Simulation summary

crystal & space group & case & method & mean density of states in a window of roughly ±0.2 eV centred on EF [states/eV per atom] \\
\hline
triuranium silicide (U3Si) & I4/mcm & (101) facet, 4.8 Å slab & r2SCAN+SOC & 2.368 \\